{"formula": "H-terminated Ge(100)-(2×1), one H per dimer atom, after substituting Cl for 4.7 H per nm²", "case": "removal of one surface atom as GeCl(g), 1.28 nm² cell", "xc": "rev-vdW-DF2//r2SCAN+rVV10", "remark": "not checked against measurements; an upper bound", "removal energy at the easiest site found, with any ligands taken from the surface [eV]": 3.99}
{"formula": "initially bare hexagonal La2O3(0001), after replacing 5.8 O per nm² by 2 Br each", "case": "removal of one surface atom as LaBr3(g), 1.20 nm² cell", "xc": "RPBE//r2SCAN+rVV10", "remark": "not checked against measurements; a rebuilt layer, which a real surface needn't reach; an upper bound", "removal energy at the easiest site found, with any ligands taken from the surface [eV]": 3.16}